Simulation summary

| compound | space group | case | theory | remark | result |
|---|---|---|---|---|---|
| As2 Cu1 | Pnnm, no. 58 | (100) surface plane, film 9.5 angstroms in thickness | PBE | - | density of states within about 0.2 eV of the Fermi energy 0.382 states/eV per atom |
| CdHgS2 | P3m1 | (11-20) surface, 6.2 Å film | PBE | - | computed minimum direct band gap 1.676 eV |
| SnSiO4 | Cmmm | neutral O interstitial, 24-atom cell, from the pure elements | SevenNet-0+D3(BJ) (machine-learned potential) | - | formation energy E_f 1.42 eV |
| Al1 Ga2 Sb3 | P3m1, no. 156 | Hg_Al defect (site 1 of 2), substitution level 1/6 | PBE+D3 | doubtful: it includes the strain energy of another functional's geometry | substitution energy E_sub 0.76 eV |
| marcasite-type CrSb₂ | - | (010) surface plane, film 6.9 angstroms in thickness | SevenNet-0 (machine-learned potential) | not the ground state | surface energy 0.62 J/m2 |
| ZnO | P63mc | Cu substituting for Zn (site 1 of 2), 6.25% Cu | PBE | - | computed energy gap between occupied and unoccupied states 0.000 eV |
| Co1 Fe1 Si4 | R3̄m, no. 166 | Zn_Fe defect, substitution level 1/4 | PBE | - | a-axis length 3.828 angstrom; cell parameter along the c axis 18.75 angstrom; mean dopant-site bond length (CN = 8) 2.484 angstrom; relative change in volume per atom 2.349 % |
| Mo1 Nb1 S4 | Cm, no. 8 | - | GFN1-xTB (tight binding) | doubtful: it relaxed to a cell whose proportions differ from the given one's by over 8% | density of states within about 0.4 eV of the Fermi energy 0.637 states/eV per atom |
| Mg1 Se2 Zn1 | P3m1, no. 156 | (112̄0) surface plane, film 4.1 angstroms in thickness | PBE+D3(BJ) | - | CBM depth below vacuum 3.19 eV |
| Bi4 Br1 Cl3 S4 | Pm, no. 6 | - | LAK | - | effective mass of electrons 0.60 mₑ |
| S2 Se2 Te1 Zn5 | I4̄m2, no. 119 | - | PBE | - | incompressibility 58 GPa |
| Cd3 S3 Se1 Zn1 | Pm, no. 6 | Li_Zn defect, substitution level 1/4 | LDA | doubtful: it includes the strain energy of another functional's geometry | substitution energy E_sub 0.20 eV |
| C4 Pd1 Pt1 Rb4 | C2/m, no. 12 | - | PBE | - | ΔEf -0.07 eV/atom |
| pyrite-type PdSe₂ | - | (110) surface plane, film 4.5 angstroms in thickness | PBEsol | - | surface energy 0.50 J/m2 |
| Mg3B2S6 | Pnnm | - | PBE0 | - | computed bandgap energy 3.57 eV |
| HfTiN | Cmmm | (100) surface, 13.9 Å film | MACE-MPA-0 (machine-learned potential) | - | surface energy 1.90 J/m2 |
| Sc2 Si3 Y2 | P6̄m2, no. 187 | - | PBEsol | - | ΔEf -0.41 eV/atom |
| F2 Pb1 | P4₁2₁2, no. 92 | (001) surface plane, film 10.0 angstroms in thickness | HSE06@PBE | - | ionization energy 7.44 eV |
| Ge1 P1 | - | sheet | PBE | - | ionization energy 5.67 eV |
| WC-type MoN | P-6m2 | (11-20) surface, 8.6 Å film | PW91 | doubtful: it includes the strain energy of another functional's geometry | surface energy 1.85 J/m2 |
| Hf3 N4 Zr1 | Pmmm, no. 47 | - | optB88-vdW | - | density of states within about 0.4 eV of the Fermi energy 0.298 states/eV per atom |
| zinc-blende SnC | F-43m | (110) surface, 5.4 Å film, hydrogen-capped | MS2 | - | CBM depth below vacuum 2.42 eV |
| Ag1 Br1 Cl3 Li3 | I4mm, no. 107 | (100) surface plane, film 7.8 angstroms in thickness | HSE06@PBE | - | computed minimum direct band gap 4.921 eV |
| Ag1 Cu1 Ni4 Sn2 | P4/mmm, no. 123 | - | SevenNet-l3i5 (machine-learned potential) | doubtful: it relaxed to a cell whose proportions differ from the given one's by over 8% | shear modulus (VRH average) 34.65 GPa; polycrystalline Young's modulus (Hill) 95.98 GPa; elastic constant C11 189.1 GPa; elastic constant C12 96.07 GPa; elastic constant C13 131.5 GPa; elastic constant C33 156.1 GPa |